First-principles data

## AgCdInSe3 (No. 8), In on the Cd site (In_Cd)
hybrid DFT (HSE06) results
ε(1+/0) − E_v: 0.73 eV
E_c − ε(1+/0): 0.01 eV

## YOF (No. 62), interstitial H (H_i)
DD-RSH-CAM results
ε(1+/1−) − E_v: 5.16 eV
E_c − ε(1+/1−): 3.34 eV

## BaAgSb (No. 194), C substituting for Sb (C_Sb)
r²SCAN+rVV10 with HSE06 band edges results
ε(0/1−) − E_v: 0.01 eV
E_c − ε(0/1−): 0.50 eV

## Bi2Ti2O7 (C2/m), Pb on Bi's site
DD-RSH-CAM results
ε(1+/1−) − E_v: 1.61 eV
E_c − ε(1+/1−): 2.88 eV

## 4H-SiC (No. 186), Sr substituting for C (Sr_C), site 2a at 0 0 0.19
DD-RSH-CAM results
remark: further charges may be stable
ε(1+/1−) − E_v: 2.82 eV
E_c − ε(1+/1−): 0.54 eV

## NbFeSb (F-43m), interstitial H
r²SCAN with HSE06 band edges results
ε(1+/0) − E_v: 1.26 eV
E_c − ε(1+/0): 0.00 eV

## ordered Hf0.25Zr0.75O2 (No. 121), interstitial Hf (Hf_i)
hybrid DFT (HSE06) results
remark: further charges may be stable
ε(4+/3+) − E_v: 3.86 eV
E_c − ε(4+/3+): 1.98 eV
ε(3+/2+) − E_v: 4.00 eV
E_c − ε(3+/2+): 1.84 eV
ε(2+/1+) − E_v: 4.44 eV
E_c − ε(2+/1+): 1.40 eV

## scheelite-type LaAsO4, As vacancy defect (v_As)
r²SCAN with HSE06 band edges results
remark: further charges may be stable
ε(0/2−) − E_v: 2.96 eV
E_c − ε(0/2−): 3.32 eV
ε(2−/5−) − E_v: 3.32 eV
E_c − ε(2−/5−): 2.96 eV

## Na2UO2(P2O7) (Pna21), O vacancy, site 4a at 0.22 0.53 0.25
r²SCAN with HSE06 band edges results
remark: further charges may be stable
ε(2+/1+) − E_v: 1.10 eV
E_c − ε(2+/1+): 3.21 eV
ε(1+/0) − E_v: 2.94 eV
E_c − ε(1+/0): 1.36 eV

## α-quartz SiO2, F–Mg complex (F_O–Mg_Si)
PBE0 results
remark: F_O–Mg_Si(-3) may not be converged; at or just beyond a band edge in HSE06
ε(1−/3−) − E_v: 8.20 eV
E_c − ε(1−/3−): 0.35 eV

## MgS (No. 160), interstitial S (S_i)
DD-RSH-CAM results
remark: further charges may be stable
ε(4+/2+) − E_v: 0.20 eV
E_c − ε(4+/2+): 5.40 eV
ε(2+/0) − E_v: 1.43 eV
E_c − ε(2+/0): 4.17 eV
ε(0/2−) − E_v: 4.03 eV
E_c − ε(0/2−): 1.57 eV

## Sr3ScP3 (No. 14), interstitial Sc (Sc_i)
r²SCAN+rVV10 with HSE06 band edges results
remark: further charges may be stable
ε(3+/2+) − E_v: 1.27 eV
E_c − ε(3+/2+): 1.08 eV
ε(2+/1+) − E_v: 1.81 eV
E_c − ε(2+/1+): 0.54 eV

## SrLuCuS3 (No. 63), Li substituting for Sr (Li_Sr)
hybrid DFT (HSE06) results
ε(0/1−) − E_v: 0.05 eV
E_c − ε(0/1−): 2.22 eV

## stibnite Sb2S3 (Pnma), interstitial Sb
hybrid DFT (HSE06) results
ε(3+/1+) − E_v: 0.94 eV
E_c − ε(3+/1+): 0.89 eV
ε(1+/1−) − E_v: 1.43 eV
E_c − ε(1+/1−): 0.41 eV

## Cu2CdGeTe2Se2 (No. 42), N substituting for Te (N_Te)
r²SCAN+rVV10 with HSE06 band edges results
ε(0/1−) − E_v: 0.03 eV
E_c − ε(0/1−): 0.58 eV

## wurtz-stannite Ag2CdSiS4, In substituting for Cd (In_Cd)
DD-RSH-CAM results
remark: further charges may be stable
ε(1+/1−) − E_v: 2.25 eV
E_c − ε(1+/1−): 0.50 eV